DFT results

* W3MoCr2 intermetallic (space group P4/mmm), (101) surface, 11.6 Å thick film: r2SCAN+rVV10 vacuum work function 4.3 eV
* La3RhAg2In3 intermetallic (space group P-62m), (10-10) surface, 6.5 Å thick film: r²SCAN vacuum work function 2.5 eV
* MgPt5Al2 (space group I4/mmm), (100) surface, 10.0 Å film: r²SCAN vacuum work function 4.8 eV
* Sc2PtPd, (110) film, about 9 Å thick: HSE vacuum work function 3.6 eV
* iridium aluminum boride Ir6Al2B (space group Fm-3m), (111) surface, 9.1 Å thick film: rMS-RPBEl vacuum work function 5.3 eV
* Ti4Fe (space group I4/m), (100) surface, 10.6 Å film: OFR2 vacuum work function 3.7 eV
* magnesium iridium silicide Mg2IrSi2 (space group P4/mbm), (100) surface, 15.5 Å thick film: MS1 vacuum work function 4.1 eV
* AgCu5 (space group Cmmm), (010) surface, 16.4 Å film: DFT-LDA vacuum work function 4.7 eV
* ZrNi2Sn intermetallic (space group P6_3/mmc), (11-20) surface, 10.6 Å thick film: HSE vacuum work function 4.4 eV
* niobium vanadium carbide Nb2V2C3 (space group C2/m), (001) surface, 14.9 Å thick film: GGA-PBEsol vacuum work function 3.8 eV
* La2Rh intermetallic (space group R-3m), (11-20) surface, 8.5 Å thick film: GGA-PBEsol vacuum work function 3.0 eV
* lanthanum indium oxide LaInO (space group P4/nmm), (100) surface, 10.1 Å thick film: r2SCAN+D4 vacuum work function 2.2 eV